crystal	space group	theory	result
CaZrFe4Si4	P4/mmm, #123	r2SCAN meta-GGA	spontaneous magnetization 0.76 T; spin polarisation P(EF) 1 %
(NH4)2Co(H2P2O7)2·2H2O	P-1, #2	r²SCAN+U+rVV10	spontaneous magnetization 0.098 T
NiNb2O6	P-1	r²SCAN+U	spontaneous magnetization 0.21 T
Cr3Fe2N	P4_12_12, #92	r2SCAN meta-GGA	spontaneous magnetization 0.46 T; spin polarisation P(EF) -16 %